{"compound": "MgIn2SnN4", "space_group": "I-42m", "method": "HSE06", "minimum optical phonon frequency ω_min at the Γ point (imaginary modes negative) [1/cm]": 141.2}
{"compound": "ordered In0.5Ga0.25Al0.25Sb", "space_group": "I-4", "method": "r2SCAN0", "theoretical minimum direct energy gap [eV]": 1.603}
{"compound": "chalcostibite CuSbS2", "space_group": "Pnma", "system": "-2.4% (100) biaxial strain", "method": "r²SCAN", "maximum first-shell bond length around sulfur [Å]": 2.454, "lattice strain perpendicular to the (100) planes [%]": 1.196}
{"compound": "Ba2Mg2P2O", "space_group": "I4/mmm", "method": "GAM", "electron effective mass m* [mₑ]": 0.22}